Calculated properties

compound & theory & remark & VBM of WS2 relative to WSSe [eV] \\
\hline
WSSe/WS2 bilayer & r²SCAN+rVV10 with HSE06 band edges & this method failed a lab check: barrier for holes & -0.607 \\